Calculations on the (001) surface plane of tetragonal SrPtGe3 (strontium platinum germanide) (space group I4mm) (top layer Sr, then Ge and, on the other side, top layer Pt, then 2 Ge) with r2SCAN yield an average surface energy of 1.13 J m-2 and an average isotropic surface stress (positive = tensile) of -0.1 N/m.
With r²SCAN+rVV10, we obtain for monoclinic La4GeSb2Se(10-1) (space group P2/m) (top layer La2GeSb, then La and, on the other side, top layer La, then SbSe) an average surface energy of 0.72 J m-2 and an average isotropic surface stress (positive = tensile) of 0.9 N/m.
Calculations on thiospinel Ti2CuS4(100) (space group Fd-3m) (top layer Cu, then Ti2S4 and, on the other side, top layer Ti2S4, then Cu) with r2SCAN yield an average surface energy of 0.56 J m-2 and an average isotropic surface stress (positive = tensile) of 0.1 N/m.
Calculations on monoclinic ordered SiTe1.5S0.5(20-1) (space group Cm) (top layer Te, then S and, on the other side, top layer Te, then Te and 2 Si) with r²SCAN+rVV10 yield an average surface energy of 0.14 J m-2 and an average isotropic surface stress (positive = tensile) of 0.0 N/m.
Calculations on the (010) surface of Sr3MnN4 (space group P1) (ending in Sr over Sr and SrN3 and, on the other side, ending in Sr over N and Sr) with r2SCAN yield an average surface energy of 0.87 J m-2 and an average isotropic surface stress (positive = tensile) of 1.7 N/m.
Calculations on the (010) surface plane of orthorhombic Ti3VC4 (titanium vanadium carbide) (space group Cmmm) (top layer TiVC2, then Ti2C2 and, on the other side, top layer Ti2C2, then TiVC2) with r2SCAN yield an average surface energy of 1.63 J m-2 and an average isotropic surface stress (positive = tensile) of 3.7 N/m.
Calculations on rhombohedral SnCdAsP(10-11) (space group R3m) (top layer a half layer of As, then Sn and, on the other side, top layer a half layer of As, then Cd) with r²SCAN+rVV10 yield an average surface energy of 0.89 J m-2 and an average isotropic surface stress (positive = tensile) of 1.1 N/m.
With r2SCAN, we obtain for the (101) surface plane of tetragonal Pd4S (palladium sulfide) (space group P-421c) (top layer a half layer of Pd, then Pd and 2 S and, on the other side, top layer a half layer of Pd, then Pd and 2 Pd) an average surface energy of 1.31 J m-2 and an average isotropic surface stress (positive = tensile) of 1.3 N/m.
With r2SCAN, we obtain for the (11-20) surface plane of hexagonal TmNi2Al3 intermetallic (space group P6/mmm) (top layer a half layer of Al, then Al and, on the other side, top layer a half layer of Al, then Tm3Ni2Al) an average surface energy of 1.82 J m-2 and an average isotropic surface stress (positive = tensile) of 1.7 N/m.
Calculations on the (0001) surface plane of rhombohedral Ca2Pd3Al intermetallic (space group R-3m) (top layer Al, then Ca and, on the other side, top layer Ca, then 3 Pd) with r2SCAN yield an average surface energy of 1.22 J m-2 and an average isotropic surface stress (positive = tensile) of 1.9 N/m.
Calculations on the (100) surface of Ti3Sb (space group Pm-3n) (ending in Ti over Ti2Sb and, on the other side, ending in Ti2Sb over Ti) with r2SCAN yield an average surface energy of 1.67 J m-2 and an average isotropic surface stress (positive = tensile) of 1.3 N/m.
Calculations on the (110) surface plane of tetragonal Ti5NbBi2 intermetallic (space group P-4m2) (top layer 2 Bi, then 2 Ti and, on the other side, top layer 2 Ti, then TiNb) with r2SCAN yield an average surface energy of 1.47 J m-2 and an average isotropic surface stress (positive = tensile) of 2.4 N/m.
Calculations on MgCu2-type Pd2Ba(111) (top layer Pd, then Ba and, on the other side, top layer Ba, then 3 Pd) with r2SCAN yield an average surface energy of 0.85 J m-2 and an average isotropic surface stress (positive = tensile) of 2.1 N/m.
With r2SCAN, we obtain for the (001) surface of BeZnSn2As4 (space group I-4) (ending in half a plane of As over ZnSn and, on the other side, ending in half a plane of As over BeSn) an average surface energy of 0.82 J m-2, a surface LUMO depth below the bulk conduction band minimum of 0.27 eV and an average isotropic surface stress (positive = tensile) of 0.9 N/m.
With r2SCAN, we obtain for the (001) surface of TmNi2B2C (space group I4/mmm) (ending in TmC over B and, on the other side, ending in B over 2 Ni) an average surface energy of 2.11 J m-2 and an average isotropic surface stress (positive = tensile) of 0.5 N/m.
With r2SCAN, we obtain for the (100) surface plane of tetragonal Ta3W intermetallic (space group P4/mmm) (top layer TaW, then 2 Ta and, on the other side, top layer 2 Ta, then TaW) an average surface energy of 2.80 J m-2 and an average isotropic surface stress (positive = tensile) of 3.5 N/m.
Calculations on tetragonal CuAg2PS4(112) (space group I-4) (top layer S, then 2 S and, on the other side, top layer S, then Ag2CuP) with r2SCAN yield an average surface energy of 0.36 J m-2 and an average isotropic surface stress (positive = tensile) of 0.3 N/m.
Calculations on the (110) surface plane of tetragonal AgZn2AlTe4 (silver zinc aluminum telluride) (space group I-42m) (top layer AgAlTe2, then Te and, on the other side, top layer Te, then 2 Zn) with r²SCAN+rVV10 yield an average surface energy of 0.44 J m-2 and an average isotropic surface stress (positive = tensile) of 0.4 N/m.
With r2SCAN, we obtain for rhombohedral Mn3NbP6O24(01-12) (space group R3) (top layer 2 O (out of 3 O), then O and, on the other side, top layer O (out of 3 O), then O) an average surface energy of 0.68 J m-2 and an average isotropic surface stress (positive = tensile) of 0.8 N/m.
Calculations on tetragonal ordered CuIn0.5Al0.5Te2(103) (space group I-42m) (top layer a half layer of Cu, then Te) with r²SCAN+rVV10 yield an average surface energy of 0.55 J m-2 and an average isotropic surface stress (positive = tensile) of 0.2 N/m.
With r2SCAN, we obtain for tetragonal Zn2AuPtMg2Sc2(001) (space group P-4m2) (top layer a half layer of AuZn, then ScMg) an average surface energy of 1.43 J m-2 and an average isotropic surface stress (positive = tensile) of 1.2 N/m.
With r2SCAN, we obtain for the (102) surface plane of tetragonal Ba2TmCu3O6 (barium thulium copper oxide) (space group P4/mmm) (top layer O, then Cu (out of CuO), O and Ba and, on the other side, top layer O (out of CuO), then Tm) an average surface energy of 1.08 J m-2 and an average isotropic surface stress (positive = tensile) of 0.5 N/m.
With r2SCAN, we obtain for the (101) surface plane of tetragonal Nb6MoMn intermetallic (space group I4/mmm) (top layer Nb, then Nb and Mn and, on the other side, top layer Nb, then Mo) an average surface energy of 2.59 J m-2 and an average isotropic surface stress (positive = tensile) of 1.8 N/m.
With r2SCAN, we obtain for the (010) surface of ScAgInSn (space group Pmmm) (ending in AgSn over ScIn and, on the other side, ending in ScIn over AgSn) an average surface energy of 0.97 J m-2 and an average isotropic surface stress (positive = tensile) of 1.7 N/m.